Mg₂HgTe₃ (Pnnm) by r²SCAN+rVV10 -> G 12 GPa, E-modulus 31 GPa
RbBaZrNbO₆ (F4̄3m) by r2SCAN -> density 5.94 g/cc, energy relative to the most stable decomposition products 7 meV atom⁻¹, cohesive energy (E_coh) 6.36 eV per atom
GdIn₁₃Se₂₁ (R3) by r²SCAN+rVV10 -> formation energy -0.77 eV per atom
GeAs (R-3) by r2SCAN -> formation energy -0.04 eV per atom